Calculations on Pb3CdSe4 [R-3m] with r²SCAN+rVV10 yield a volume of 27 Å³ per atom. Calculations on YMg2Pt [Cmcm] with Ziman's formula (on r²SCAN's electron-phonon coupling, with PBEsol's spin-orbit correction) yield a rise of the phonon-limited resistivity with temperature at 300 K in r2SCAN, with any correction for spin-orbit coupling of 0.355 % per K. Calculations on BeHgSi2As4 [I-4] with HSE yield a calculated least direct gap of 1.85 eV. With r²SCAN, we obtain for Sc7Cu2Te2 [Imm2] a density of 4.76 g/cm³, an energy above competing phases of 18 meV/atom, a cohesive energy of 4.28 eV/atom and a states at Fermi level of 0.76 per eV per atom.